First-principles data

GGA-PBEsol run on Mn2CoPd2Ni3 in Pmm2 finished: density of states N(E) averaged over approximately EF ± 0.4 eV = 1.186 states/eV per atom, spin polarization around the Fermi energy = 7.94 %, max. atomic spin moment ms = 3.386 μB
HSE run on SrCaPtAl in R3m finished: density of states N(E) averaged over approximately EF ± 0.4 eV = 0.632 states/eV per atom